When Pd4Pt3Co (C2/m, no. 12) is calculated with DFT-HSE06, the computed band gap Eg is 0.0 eV.

When VNiCo4S8 (R3m, no. 160) (+2% (0001) biaxial strain) is calculated with DFT-r2SCAN, the out-of-plane strain ε⊥ for the (0001) orientation is -1.492 %.

When In6N5As (P31m) (-2.4% uniaxial strain along [11-20], other dimensions held) is calculated with DFT-r2SCAN, the E_strain is 6.187 meV atom⁻¹ and the stress along the uniaxial loading direction (positive for tension) is -4.593 GPa.

We ran PET-OMat-S (machine-learned potential) on PdRu3Zr8 (P4/mmm, no. 123) and found that its lowest zone-centre optic mode frequency (negative when imaginary) is 37.93 cm^-1.

When AgZn5 (Cmmm) is calculated with PET-OMat-S (machine-learned potential), the lowest zone-centre optic mode frequency (negative when imaginary) is 66.13 cm^-1.

When Ag2SiS3 (P21/c, no. 14) (uniaxially strained by +3% along [010]) is calculated with DFT-r2SCAN, the a is 6.554 angstrom, the unit-cell parameter b is 6.848 angstrom, the unit cell dimension c is 13.10 angstrom, the ρ_calc is 4.361 g/cm^3, the ⟨dNN⟩ is 2.260 angstrom and the shortest center-to-vertex distance in the Si coordination polyhedron is 2.094 angstrom. In experiments on unstrained Ag2SiS3 (monoclinic, P21/c), the density is 4.3988 g/cm³ (calculated from X-ray cell).

We ran PET-OMAD-S (machine-learned potential) on WHfO5 (C2/m, no. 12) (uniaxially strained by +1% along [001]) and found that its mean atomic volume is 14 Å^3/atom.

We ran DFT-PBEsol on Pb2ZrO2Se2 (I4/mmm) and found that its hole eff. mass (directional harmonic avg.) is 0.260 m_e, its arithmetic mean of the Voigt and Reuss shear moduli is 47.50 GPa, its VRH Young's modulus is 121.2 GPa, its elastic constant C11 is 211.0 GPa and its elastic constant C12 is 90.96 GPa.

We ran PET-OMat-S (machine-learned potential) on ScNiGa (P-62m) and found that its arithmetic mean of the Voigt and Reuss shear moduli is 50.97 GPa, its VRH Young's modulus is 132.1 GPa, its elastic constant C11 is 175.4 GPa, its elastic constant C12 is 70.55 GPa, its elastic constant C13 is 88.57 GPa and its elastic constant C33 is 129.9 GPa.

When PtRh6 (C2/m, no. 12) is calculated with PET-OMat-S (machine-learned potential), the compression modulus is 246 GPa.

When LaBaNaBr6 (P3, no. 143) (+0.5% (0001) biaxial strain) is calculated with PET-MAD-S 1.6 (machine-learned potential), the mean atomic volume is 31 Å^3/atom.

We ran r²SCAN+rVV10 on Zr6CO2 (P-31m, no. 162) and found that its mean atomic volume is 16 Å^3/atom.

When PdPt4MgSb (P4/mmm, no. 123) (-0.75% (001) biaxial strain) is calculated with DFT-r2SCAN, the mean atomic volume is 17 Å^3/atom.

We ran r²SCAN+D3(BJ) on C7H5NO5 (P-1, no. 2) (+1.5% (001) biaxial strain) and found that its hole eff. mass (directional harmonic avg.) is 5.072 m_e.

We ran DFT-r2SCAN on YNa2KCl6 (R3, no. 146) (-3% (0001) biaxial strain) and found that its mean atomic volume is 27 Å^3/atom.

When C18H14O2Se2 (P-1, no. 2) is calculated with rVV10, the lowest zone-centre optic mode frequency (negative when imaginary) is 43.36 cm^-1.

We ran DFT-r2SCAN on Al2CoNi2MnTi2 (P-4m2, no. 115) (using the Ti2MnRh2CoAl2 cell parameters) and found that its density of electronic states g(E) within roughly 0.2 eV on either side of the Fermi level is 0.616 states/eV per atom.

We ran DFT-PBEsol on Zr4PSe5 (C2/m, no. 12) and found that its E_f is -1.4 eV per atom.

We ran DFT (LDA) on Ti5Pb3 (P63/mcm) and found that its density of electronic states g(E) within roughly 0.4 eV on either side of the Fermi level is 1.074 states/eV per atom.

When BiIn3Cu4 (C2/c, no. 15) is calculated with DFT-PBEsol, the density of electronic states g(E) within roughly 0.4 eV on either side of the Fermi level is 0.358 states/eV per atom and the highest Gamma-point phonon wavenumber of the calculated cell is 232.1 cm^-1.

We ran DFT-r2SCAN on Ga2CoRh4Mg (P4/mmm, no. 123) (+1.2% [001]/[110] shear strain) and found that its total magnetic moment per atom is 0.4 μ_B/atom.

We ran DFT-r2SCAN on Nb2W2CN (P3m1, no. 156) and found that its E_f is -0.4 eV per atom.

We ran DFT-PBEsol on PtNbTe4 (P2/m, no. 10) (remark: doubtful: it includes the strain energy of another functional's geometry) and found that its E_f is -0.3 eV per atom.

We ran SevenNet-l3i5 (machine-learned potential) on BiIn2Cu2Co2Sb (P1, no. 1) (P1-ordered, unlike-pair fraction 50%) and found that its mean atomic volume is 18 Å^3/atom.